Li4RhPdCd2 [P-4m2] by DFT-r2SCAN -> average volume per atom 15.6 Å^3/atom
Cr4O7 [P-1] by r²SCAN+U -> average volume per atom 9.7 Å^3/atom
ZnInBrCl2 [P21/m] by r²SCAN+rVV10 -> average volume per atom 27.2 Å^3/atom
Ba3Lu2O5S [P4/mmm] by DFT-r2SCAN -> average volume per atom 19.2 Å^3/atom
RbMnI2Cl [P4/mmm] by r²SCAN+U+rVV10 -> average volume per atom 33.9 Å^3/atom
Sr3Pt4Ga4 [Immm] by DFT-r2SCAN -> average volume per atom 22.2 Å^3/atom
Ba2Ir4Si5 [Cmcm] by DFT-r2SCAN -> average volume per atom 19.0 Å^3/atom
YPd3Si [P4mm] by DFT-r2SCAN -> average volume per atom 17.6 Å^3/atom